Simulation summary

crystal & space group & theory & result \\
\hline
Fr2CeAgCl6 & Fm-3m & r²SCAN+U & magnetisation 0.035 T \\
TiNb2Mn3 & P4/mmm & DFT (r2SCAN) & magnetisation 0.072 T; spin polarisation at Fermi level -51 % \\